First-principles data

DFT (PBEsol) predicts that TaY2N3O (Immm) (remark: without LO-TO splitting) has a highest phonon wavenumber at q = 0 (without LO–TO splitting) of 777 1/cm.
HLE16 predicts that HgAl4As4S (R3m) has a hole effective mass mh* harmonically averaged over directions of 0.309 m₀.
rMS-RPBEl gives Al5FeHf (P4/mmm) (-3.6% biaxial strain in (110), no Poisson relaxation) a total energy per atom referenced to zero strain of 40.74 meV per atom and a mean biaxial stress (tension positive) of -12.14 GPa.
DFT (PBEsol) gives C15 Cr2Ti (uniaxial strain ∥ [111]: -1.2%) (remark: doubtful: the k-mesh, or the interpolation on it, may be too coarse) a D(E) averaged from about 0.2 eV below to about 0.2 eV above EF of 0.545 states/eV per atom.
r2SCAN meta-GGA predicts that Bi2Sb2Se3Te3 (Imm2) has a lattice parameter a of 4.190 Å, a unit cell dimension b of 6.259 Å, a c-axis length of 23.09 Å, a ρ of 7.027 g/cm^3 and an average nearest-neighbour interatomic distance of 2.946 Å.
r2SCAN meta-GGA gives CrNa6S4 (P63mc) (moments aligned ferromagnetically) a lattice parameter a of 8.995 Å, a c-axis length of 6.790 Å, a ρ of 2.221 g/cm^3 and an average nearest-neighbour interatomic distance of 2.596 Å.
PET-OMat-S (machine-learned potential) gives BaNa2SiSe4 (I-42m) an incompressibility of 27 GPa.
HSE06 hybrid DFT gives Pd5Ba6O15 (R32) (remark: doubtful: a missing or small moment may come from starting with too little spin, or none) a calculated bandgap energy of 0.00 eV.
MACE-MPA-0 (machine-learned potential) predicts that SnLa2MgO6 (R-3) has an enthalpy of formation of -2.95 eV atom⁻¹.
DFT (PBEsol) predicts that PdTi5 (P4/mmm) has a D(E) averaged from about 0.2 eV below to about 0.2 eV above EF of 1.262 states/eV per atom.
r2SCAN meta-GGA predicts that MnSr2CdO5 (Immm) (remark: not the ground state) has an enthalpy of formation of -2.21 eV atom⁻¹.
PET-OMat-S (machine-learned potential) gives CuAuPt4Co2 (P4mm) ((110) biaxial strain, ε = -3%) a V/N of 14.0 Å³ per atom.